## InAl₃As₄ [P4̄3m], boron at an interstitial site, chemically ordered alloy
r²SCAN results
Bader charge of the B atom (defect charge +3): 0.23 e
Bader charge of the B atom (defect charge +1): -0.55 e
Bader charge of the B atom (defect charge 0): -0.70 e
Bader charge of the B atom (defect charge -1): -0.83 e

## a rearranged form of bare β-Si3N4(0001), after adsorbing 4.0 H per nm², 1.50 nm² cell
HSE06//r²SCAN+rVV10 results
highest occupied level of the slab's upper half (relative to vacuum): -6.07 eV
lowest unoccupied level of the slab's upper half (relative to vacuum): -1.42 eV

## amorphous In-Ga-Zn oxide (In:Ga:Zn = 3:2:1), 36 In atoms, defect-free, quenched sample 3
LAK on r²SCAN geometries results
remark: such values missed their lab check, which had only other elements; a learned potential made the glass
mean size of the quadrupole coupling C_Q of ¹¹⁵In (over all): 187 MHz
mean size of the quadrupole coupling C_Q of ¹¹⁵In (over the 13 bonded to 5 O): 197 MHz
mean size of the quadrupole coupling C_Q of ¹¹⁵In (over the 23 bonded to 6 O): 181 MHz

## HZO [Pc], defect pair of the oxygen self-interstitial and a silicon atom occupying a hafnium lattice site, polar orthorhombic phase, Hf and Zr in alternate (001) planes, charge -2, at a 3-fold site of O, C1 symmetry, local vibrational mode: the 2nd highest of 3 found about its light atoms, mainly a stretch of O-Si
r²SCAN results
remark: its lab check passed, but had no case like this; may lie within the host's longitudinal optical band
isotope shift of the harmonic wavenumber (¹⁸O in place of ¹⁶O at the defect's O): -3.1 cm-1
isotope shift of the harmonic wavenumber (³⁰Si in place of ²⁸Si at the defect's Si): -7.2 cm-1
isotope shift of the harmonic wavenumber (¹⁸O in place of ¹⁶O at an O 1.67 Å from the defect's Si): -13.2 cm-1

## m-HfO₂(1̄11) fluorinated to 18.3 F atoms/nm², one impact of a neutral 50 eV Kr atom, incident along the surface normal, on a trajectory passing 1.14 Å from the F atom 1.0 Å above the top and 1.30 Å from the Hf atom 0.5 Å below the top, substrate at 0 K, at the moment of maximum force on the projectile
PBEsol on r²SCAN geometries results
remark: not checked against measurements; one trajectory, not a mean
potential energy (relative to the slab at rest and the projectile far away): 19.52 eV

## Cl/Ge(111) at a coverage of one Cl on every top-layer Ge atom, etch step F(g) → F (on the site's own Ge), with none of the surface's bonds parted (the first reaction of F• near the Ge-Ge back bond of (*Ge)3GeCl), simulation cell of 1.25 nm²
rev-vdW-DF2//r²SCAN+rVV10 results
remark: not checked against measurements; a state is metallic, and so sensitive to the k-mesh
reaction energy (from the separated reactants to the product): -2.98 eV

## O(2×1)/W(110) with threefold-hollow adsorption at θ_O = 0.5, surface O atom (bonded to 3 W, and to Mo of the adsorbate; 0.1 Å above the adsorbate-free surface's top heavy atom) beside the adsorbed product of the step MoO2Cl2 → MoO2Cl* + Cl*, surface coverage 0.88 nm⁻²
r²SCAN+rVV10 results
remark: the product may have lower forms
shortest bond length O-W: 2.08 Å
longest bond length O-W: 2.15 Å
bond length O-Mo (to the adsorbate): 2.20 Å

## diffusion of the pair of substitutional Sb and a vacancy on Si sites along the Σ5 (310)[001] symmetric tilt grain boundary in fluorite NiSi2
GGA-PBEsol results
remark: not checked against measurements
segregation energy from the same defect in bulk NiSi2 (negative if bound): -0.68 eV

## B3 aluminum arsenide, defect pair of a vacant aluminum site and a silicon atom occupying an aluminum lattice site, charge -2, atom: As with 1 Si at 2.33 Å and 2 Al at 2.46 Å, 2.3 Å from the defect
HSE06 ΔSCF on r²SCAN geometries results
remark: such values missed their lab check; one k-point can split like atoms by about 0.3 eV
core-level As 3d binding-energy shift (relative to the perfect crystal): -0.88 eV

## α-Al2O3 [R-3c], C on O's site next to interstitial Cu, charge +1, spin 1, about C1 symmetry, nucleus: Cu with 1 C at 1.89 Å, 5 O at 1.98 to 2.11 Å and 2 Al at 2.21 to 2.27 Å, part of the defect, 1.89 Å from the atom with the most spin
DD-PBE0 on HSE06 geometries results
remark: transition-metal guests' couplings missed their lab check; the orbital term is left out, and may be large
axial ⁶³Cu hyperfine coupling b (A∥ = a + 2b): 119 MHz

## a-In-Zn-O (cation ratio In:Zn = 1:2), O atom (neighbours Zn at 1.88 Å (which has 3 O), Zn at 1.99 Å (4 O), Zn at 2.14 Å (4 O), In at 2.20 Å (6 O); 3.05 Å from the defect) at an O vacancy (charge +2; the missing O was bonded to 4 Zn; nearest metals Zn at 2.0 Å, Zn at 2.1 Å, Zn at 2.3 Å, Zn at 2.5 Å and Zn at 3.5 Å)
LAK on r²SCAN geometries results
remark: such values missed their lab check; a learned potential made the glass; includes a lasting rearrangement of the glass
quadrupole coupling C_Q of ¹⁷O: -1.76 MHz
field-gradient asymmetry η: 0.65

## amorphous In-Zn oxide (In:Zn = 1:5), O atom (bonded to 2 In and 1 Zn; to 2 In and 2 Zn without the defect; 2.51 Å from the defect) at an O vacancy holding two H (charge +2; as one H on metal and a hydroxyl; the missing O was bonded to 2 In and 2 Zn; nearest metals Zn at 1.8 Å, In at 2.4 Å, In at 2.4 Å, Zn at 2.8 Å and Zn at 3.6 Å)
LAK on r²SCAN geometries results
remark: such values missed their lab check; a learned potential made the glass
quadrupole coupling C_Q of ¹⁷O: 5.03 MHz

## OH-terminated α-cristobalite SiO₂(101) with 4.9 single Si-OH groups per nm², band of the O-H stretch of OH bonded to Si (the higher in wavenumber of 2 such; one mode per cell) at the reacting site after the step Zn-O-H* + HfCl4 → Zn-O-HfCl3* + HCl (earlier: ZnMe2 binds at O-H and loses Me as CH4, then H2O replaces the grafted group's Me with OH, releasing CH4), in-plane cell area of 1.6 nm²
GGA-PBEsol results
remark: the product may have lower forms
mean length of the stretching bonds: 0.971 Å

## ScSi(010) slab with one Nb atom substituted at the Si site 0.4 Å below its Sc-terminated surface, b > a > c
RPBE on rescaled rev-vdW-DF2 geometries results
remark: the same calculation in rev-vdW-DF2 missed its lab check on pure metals
substitution energy (Nb taken from solid Nb, Si returned to solid Si): 3.16 eV
segregation energy (from the like site 5.4 Å deep, negative if this site is favored): -0.35 eV

## Ru(chd) adsorbed on Al/Ru-terminated RuAl(110), chd: 1,3-cyclohexadiene
optB88-vdW//rev-vdW-DF2 results
remark: the same calculation in rev-vdW-DF2 missed its lab check
formation energy (against Ru(s), CH4(g) and H2(g)): 5.64 eV

## the reaction N2O* → N2* + O* on Ir(111) precovered with 1.9 (EtCp) per nm², 1.61 nm² cell
optB88-vdW//rev-vdW-DF2 results
remark: not checked against measurements
reaction energy (each species adsorbed separately): -1.99 eV